Simulation summary

formula & symmetry & functional & atomic volume [A^3/atom] \\
\hline
InAl2Sb2As & P3m1 & DFT (LDA) & 28 \\